crystal	case	theory	remark	zinc-67 quadrupolar coupling C_Q [MHz]
low-density a-InGaZnO4 model with ρ = 5.53 g·cm⁻³	Zn atom (bonded to 4 O; 3.55 Å from the defect) at interstitial H (charge +1; as a hydroxyl; nearest metals Zn at 2.4 Å, Ga at 2.5 Å, Ga at 2.5 Å, In at 2.6 Å and In at 3.0 Å)	HSE06 on r2SCAN geometries	such values missed their lab check; a learned potential made the glass	20.3